Compound	System	Functional	Remark	Ionization energy [eV]
Bi2AsSb3Se4Te5	two-dimensional crystal	HSE06@PBE	doubtful	5.08
Ga6TeSe3S2	two-dimensional crystal	r2SCAN	doubtful	6.19